Computed values

Calculations on an isolated pair of neutral Se and Nb atoms (lowest electronic state found, head-on collision, by centre-of-mass energy) with scalar-relativistic r²SCAN (remark: not checked against measurements) yield a r_min at 1000 eV of 0.624 angstrom and a r_min at 3000 eV of 0.448 angstrom. Calculations on N on O's site in amorphous Ga-Zn oxide (Ga:Zn = 2:1) (at an O site originally bonded to Ga at 1.83 Å, Ga at 1.94 Å, Zn at 2.09 Å) with HSE06 (remark: a learned potential made the glass; not checked against measurements, and a related check on crystals missed; one site in one model; includes a lasting rearrangement of the glass) yield a transition level ε(−/+) measured from the VBM of 1.73 eV. Calculations on the F_i-Al_Ga complex in IGZO (P2/m) (Ga and Zn ordered in rows, charge +2, spin 3/2, about C1 symmetry, nucleus: O with 1 Ga at 1.85 Å and 1 Al at 1.96 Å, with the most spin) with PBEsol on HSE06 geometries yield an isotropic ¹⁷O HFCC of -8.00 MHz, a uniaxial hyperfine constant b of the oxygen-17 nucleus (A∥ = a + 2b) of -24.1 MHz, a ¹⁷O nuclear quadrupole coupling e²Qq/h of -6.12 MHz and a N↑ − N↓ in the atom's Voronoi cell of 0.484 electrons. Calculations on a random distribution of interstitial oxygen in tungsten (Im-3m) (12.0 for every 100 atomic sites of the perfect crystal) with PBEsol (remark: not fully relaxed) yield a root mean square deviation (RMSD) of atomic positions from the lattice sites of 0.18 angstrom, a largest principal strain against the perfect crystal at equal volume (in any cell, uncertain by up to 2 points) of 1.1 % and an average CN (interstitial–W) of 4.3. With ωB97M-V//ωB97X-D3(BJ), we obtain for the gas-phase dissociation BFBr → BBr + F (remark: not checked against measurements) a bond dissociation energy at 0 K of 5.41 eV. Calculations on a lone Cu adatom on an Ta-doped Cu(100) surface (1/4 of top-layer sites substituted) with transition-state theory on RPBE with r²SCAN+rVV10's prefactor (remark: not checked against measurements; the adatom is partly embedded, or the surface buckles under it; the added element's arrangement is assumed; the prefactor is assumed, and may be tenfold off) yield an exchange frequency per pathway with a surface atom at 25 °C of 6.2e+08 s⁻¹, an exchange frequency per pathway with a surface atom at 100 °C of 3.6e+09 s⁻¹, an exchange frequency per pathway with a surface atom at 250 °C of 2.8e+10 s⁻¹ and an exchange frequency per pathway with a surface atom at 400 °C of 8.5e+10 s⁻¹. With r2SCAN, we obtain for a Zn atom (neighbours O at 1.89, 1.90 and 1.92 Å; H at 1.64 and 1.96 Å; nearest metal Zn at 2.90 Å; 1.64 Å from the defect) at an O vacancy holding two H (charge +1; as two H on metals; the missing O was bonded to 2 Ga and 2 Zn; nearest metals Ga at 2.0 Å, Zn at 2.0 Å, Zn at 2.3 Å, Ga at 2.4 Å and Ga at 3.3 Å) in amorphous Ga-Zn oxide (Ga:Zn = 5:1) (remark: a learned potential made the glass; this form is never the stable one in HSE06) a site-projected s spin magnetisation (PAW sphere) of -0.017 electrons, a p-projected spin density integrated over the atomic PAW sphere of 0.003 electrons and a d component of the site-projected spin magnetisation (PAW sphere) of 0.117 electrons. With PBEsol ΔSCF on r²SCAN+rVV10 geometries, we obtain for a surface O atom (bonded to Si, and to Y of the adsorbate; level with the adsorbate-free surface's top heavy atom; one of 2 alike) beside the adsorbed product of the step Y-O-H* + HfCl4 → Y-O-HfCl3* + HCl (earlier: YCp3 binds at O-H and loses Cp as CpH, then H2O replaces the grafted group's Cp with OH, releasing CpH (twice)) on silanol-terminated SiO2 (α-cristobalite, (101) face) with 4.9 single ≡Si–OH sites per nm² (adsorbed at a surface density of 0.61 × 10¹⁴ per cm²) (remark: its lab check passed, but had no case like this; one OH had gained or lost an atom beforehand, which the equation doesn't show; the product may have lower forms) a binding energy E_b of the oxygen 1s level with respect to the vacuum level of the surface without adsorbates (calibrated to one measured line) of 536.17 eV and an O 1s chemical shift referenced to the substrate's own O 1s line of -1.77 eV. With HSE06 on r²SCAN geometries, we obtain for one Ru interstitial in FSG (SiOF) with 7% F (q = +2, E_F = E_g/2 above the VBM, average of the lowest-energy sites of all cells) (remark: not checked against measurements; the glass is a bond-switching model) a solution energy referenced to the isolated Ru atom of 0.15 eV. Calculations on the aqueous cleavage of the Ge-H bond of GeH(GeH3)2-H (a cluster model of germanium) by acid hydrolysis with H3O⁺ (3 further explicit waters, etchant at 1 mol/L, direct path with no adduct) with PBE0-D3(BJ)/SMD//B3LYP-D4 (remark: this method missed its lab check; ωB97M-V's barriers for Ge and SiGe are far above those from measured etch rates) yield a maximum Gibbs energy rise from the reactants or any minimum to a later transition state at 25 °C of 136.7 kJ mol⁻¹ and a decadic logarithm of the Eyring–Polanyi rate per bond in s⁻¹ at 25 °C with etchant at 1 mol dm⁻³ of -11.1. With ωB97X-D3(BJ), we obtain for the gas-phase ligand exchange Pt(MeCp)(CH3)3 + Al(CH3)2Cl → Pt(MeCp)(CH3)2Cl + Al(CH3)3 a d(Pt-C) for the reacting bond of reactant 1 of 2.05 angstrom, a MBO of the reacting Pt–C bond in reactant 1 of 0.95, an atomic charge of Pt in the first reactant from Hirshfeld population analysis of 0.49 e, a second reactant's reacting Al–Cl bond length of 2.11 angstrom, a Mayer bond order (MBO) of the reactive Al–Cl bond in the second reactant of 1.14 and an aluminum partial charge in reactant 2 (Hirshfeld scheme) of 0.58 e. With harmonic transition-state theory on optB88-vdW//rev-vdW-DF2, we obtain for the surface reaction CH2C(C)CH* → CH2CC* + CH* on the N termination of ε-phase TaN(10-11) (remark: the same calculation in rev-vdW-DF2 missed its lab check on barriers) a log₁₀ of the forward rate constant k_f (s⁻¹) at 200 °C of -1.5, a log₁₀ of the forward rate constant k_f (s⁻¹) at 300 °C of 1.1, a log₁₀ of the forward rate constant k_f (s⁻¹) at 400 °C of 3.0 and a log10 of the backward rate constant in site⁻¹ s⁻¹ at 300 °C and unit coverages of -13.5. Calculations on gaseous PbO2 (name: lead dioxide) with ωB97X-D3(BJ) yield a harmonic wavenumber of normal mode 1 of 4 in order of increasing frequency of 161 cm⁻¹, a harmonic wavenumber of normal mode 2 of 4 in order of increasing frequency of 167 cm⁻¹, a harmonic wavenumber of normal mode 3 of 4 in order of increasing frequency of 759 cm⁻¹ and a harmonic wavenumber of normal mode 4 of 4 in order of increasing frequency of 837 cm⁻¹. Calculations on the reaction [C4H9O3P]H* + MoCl5 → [C4H9O3P]MoCl4* + HCl at a full inhibitor layer of butylphosphonic acid (bound by BuPO3H2 + OH* → PC4H10O3* + H2O; 1.4 per nm²), less one molecule per cell, on amorphous WO3 with an OH density of 4.1 nm⁻², as a model of native W oxide (A = 1.46 nm² per cell) with HSE06-D3(BJ)//r²SCAN+rVV10 (remark: not checked against measurements; one patch of a glass that a learned potential made) yield a reaction energy including product desorption, relative to the separated reactants of -0.41 eV. Calculations on Rh(acac)(cod) adsorbed on Rh(111) precovered with 0.6 acac per nm² (1.57 nm² cell, acac: acetylacetonate, cod: 1,5-cyclooctadiene) with rev-vdW-DF2 (remark: this method missed its lab check on clean surfaces) yield an adsorption energy (negative values indicate binding) of -2.65 eV and a change in E_ads with respect to the pristine surface (positive = less strongly bound) of 0.03 eV. Calculations on Al(CH3)ClF* → Al(CH3)F* + Cl* on the Al-terminated Al3Ti(110) surface with r²SCAN+rVV10//rev-vdW-DF2 (remark: the same calculation in rev-vdW-DF2 missed its lab check) yield an E_TS − E_IS, with the adsorbed reactant as initial state of 0.27 eV and a transition-state energy referenced to the vapour-phase reactant of -1.72 eV. Calculations on the gas-phase dissociative electron attachment e⁻ + MgCl(OMe) → Mg(OMe)⁻ + Cl with CCSD(T)//ωB97X-D3(BJ) (remark: not checked against measurements) yield a thermochemical threshold at 0 K of 3.58 eV. With ωB97M-V/SMD//B3LYP-D4, we obtain for Si–Si bond rupture in aqueous medium with HF as the etching species (silicon represented by the cluster Si(SiH3)F2–SiH3) (explicit solvation by 6 further H2O, 1 mol dm⁻³ etchant, by an associative mechanism) (remark: this method missed its lab check) a reactant-complex free energy at 25 °C, referenced to the free reactants of 24.1 kJ mol⁻¹, a Gibbs free energy of the first transition state (Si-F bond formation) relative to the separated reactants at 25 °C of 25.6 kJ mol⁻¹, a Gibbs free energy at 25 °C of adduct intermediate Int1 referenced to the infinitely separated reactants of 4.6 kJ mol⁻¹, a G(TS2) − G(separated reactants) for the Si–Si bond-breaking step at 25 °C of 73.7 kJ mol⁻¹, a G(INT2) − G(separated reactants) at 25 °C (bond broken, new group on the center) of 67.2 kJ mol⁻¹ and a G(product complex) − G(separated reactants) at 25 °C of -114.8 kJ mol⁻¹. Calculations on an isolated MgO(100) slab of 8 cation planes built from the B1 (Fm-3m) phase ((2×2) cell, 1 H2O(ads)/35 Å² on each side) with r²SCAN+rVV10 (remark: not checked against measurements) yield an effective co-ordination number of cation layer 1, counting inwards from each face and averaging the two of 5.2, an effective co-ordination number of cation layer 2, counting inwards from each face and averaging the two of 6.0, an effective co-ordination number of cation layer 3, counting inwards from each face and averaging the two of 6.0 and an effective co-ordination number of cation layer 4, counting inwards from each face and averaging the two of 6.0. With r²SCAN+rVV10, we obtain for oxygen-deficient ferroelectric o-phase ZrO2 (Pca2_1), uncompensated, O-site vacancy fraction 3.12% ((111)-oriented film, +2% biaxial strain, Zr32O62 supercell) a mean Bader net atomic charge on zirconium of 2.61 e and a mean Bader net atomic charge on oxygen of -1.35 e. Calculations on the gas-phase dissociative ionization e⁻ + SnF4(OMe2) → SnF3(OMe2) + F⁺ + 2 e⁻ with ωB97M-V//ωB97X-D3(BJ) (remark: not checked against measurements) yield a thermochemical threshold at 0 K of 22.16 eV. Calculations on a single Mo adatom on one layer of pseudomorphic Cu on Ir(111) with RPBE (remark: not checked against measurements; the adatom is metastable, as it's lower once it enters or rearranges the surface; it may sink or react before it hops; it's partly embedded in the top layer; the added element's arrangement is assumed) yield a hopping barrier along the easiest diffusion direction of 0.857 eV and an activation barrier for atomic exchange between the adatom and the surface layer of 0.060 eV. With HSE06, we obtain for interstitial Li in h-BN (P63/mmc) (with the pure elements as reservoirs) (remark: a lower state may be missing; not checked against measurements) a defect formation energy E^f for a mid-gap Fermi level of 0.06 eV, a favoured charge state with the Fermi energy at the middle of the band gap of 1 e, an E_f(q = +1, E_F = E_VBM) of -2.70 eV and an E_f(q = 0, E_F = E_VBM) of 2.53 eV. Calculations on a free-standing 2.38 nm thick (0001) film of Os (P63/mmc) (11 atomic layers) with r2SCAN yield a N(E_F) of 0.669 states/(eV atom). With HSE06 on r²SCAN geometries, we obtain for an In atom (bonded to 5 O; to 6 O without the defect; 2.38 Å from the defect) at an O vacancy (charge +2; the missing O was bonded to 2 In and 1 Zn; nearest metals Zn at 2.1 Å, In at 2.4 Å, In at 2.4 Å, Zn at 3.0 Å and In at 3.3 Å) in a-InGaZnO (In:Ga:Zn = 5:1:6) (remark: such values missed their lab check, which had only other elements; a learned potential made the glass; includes a lasting rearrangement of the glass) a ¹¹⁵In NMR quadrupolar coupling parameter C_Q of -310 MHz. With HSE06 on r²SCAN geometries, we obtain for an In atom (bonded to 6 O; 2.73 Å from the defect) at interstitial H (charge -1; as a hydroxyl; nearest metals Ga at 2.6 Å, In at 2.6 Å, In at 2.6 Å, In at 2.7 Å and In at 3.2 Å) in amorphous In-Ga oxide (In:Ga = 1:1) (remark: such values missed their lab check, which had only other elements; a learned potential made the glass; it may ionize in a larger cell; metals trap two of the electrons, and in HSE06 such forms are almost never as stable as charge +1) a ¹¹⁵In NMR quadrupolar coupling parameter C_Q of -103 MHz. With scalar-relativistic CCSD(T), we obtain for an isolated pair of neutral Na and Lu atoms (lowest electronic state found, relative to the separate atoms) (remark: not checked against measurements) a two-body interaction energy at 2 Å separation of 2.969 eV, a two-body interaction energy at 2.2 Å separation of 1.732 eV, a two-body interaction energy at 2.4 Å separation of 0.998 eV, a two-body interaction energy at 2.6 Å separation of 0.394 eV, a two-body interaction energy at 2.8 Å separation of -0.056 eV and a two-body interaction energy at 3 Å separation of -0.290 eV. With rev-vdW-DF2, we obtain for Pt in place of one Al atom 4.0 Å below the Al-terminated Al3Ta(110) surface a signed vertical distance of Pt above the clean slab's top atoms of -3.83 angstrom, a shift of Pt from its lattice site of 0.13 angstrom, a shortest d(Pt–Ta) of 2.72 angstrom, a shortest d(Pt–Al) of 2.75 angstrom, a q_Bader(Pt) of -2.13 e and a maximum host-atom displacement of 0.15 angstrom. Calculations on Ruddlesden-Popper Ba3Sn2O7 (stress-free, space group I4/mmm, the ideal Ruddlesden-Popper cell's axes a ≤ b) with LDA (remark: this method missed its lab check) yield a cell length a of 4.100 angstrom, a unit cell parameter b of 4.100 angstrom, a cell parameter along the c axis of 21.212 angstrom and a cell volume per formula unit of 178.29 Å³. With transition-state theory on ωB97M-V//r²SCAN+rVV10, we obtain for the reaction C4H4N* + H2O → pyrrole + OH* at a full inhibitor layer of pyrrole (bound by pyrrole + OH* → C4H4N* + H2O; 3.3 per nm²) on OH-terminated amorphous HfO2 (6.7 OH nm⁻²) (supercell area 1.19 nm², p_gas = 10 Pa) (remark: r2SCAN+rVV10 missed its lab check on layers' densities and losses; one patch of a glass that a learned potential made) a −k_B d ln k_des/d(1/T) of the gaseous product at 250 °C of 0.88 eV and a decadic logarithm of the rate constant for release of the gaseous product from the surface in s⁻¹ at 250 °C of 8.2. Calculations on a free-standing Hf0.5Zr0.5O2 slab (parent phase: monoclinic P21/c, orientation: (110), cation layers: 7) (Hf/Zr/Hf/Zr plane sequence, bare faces) with LDA on r²SCAN+rVV10 geometries (remark: not checked against measurements) yield a specific surface energy (mean of both faces) of 1.87 J/m^2, an energy with respect to the bulk monoclinic (P21/c) phase of 636.2 meV per cation, an energy of the parent bulk crystal relative to the bulk monoclinic (P21/c) phase of 0.3 meV per cation and an absolute vacuum-level difference between the two surfaces of 0.12 eV. Calculations on the transition state of the gas-phase ligand exchange Co(CH2CHCH2)(CO)3 + SiH3N(CH3)2 → Co(N(CH3)2)(CO)3 + SiH3CH2CHCH2 (S = 0 pathway) with ωB97X-D3(BJ) yield an abs(ν_imag) of 253 cm⁻¹ and a net Hirshfeld charge on the first reactant moiety of 0.12 e.